Calculated properties

Q: What does r2SCAN give for monoclinic Ba2 Ga2 O5 (space group C2/m, monoclinic)?
A: The static permittivity is 19.

Q: What does LDA give for monoclinic Cd1 S3 Zn2 (space group Cc, monoclinic) (under 8 GPa)?
A: The volume is 19 Å³/atom.

Q: What does r2SCAN give for tetragonal Al2 Ge1 Se1 (space group I-42d, tetragonal) (+2% equibiaxial strain in (001))?
A: The static permittivity is 13.

Task: estimate the LDA result for VCo3Al2 (space group P4/mmm) (+1.2% uniaxial strain along [001]).
Answer: calculated band gap 0.0 eV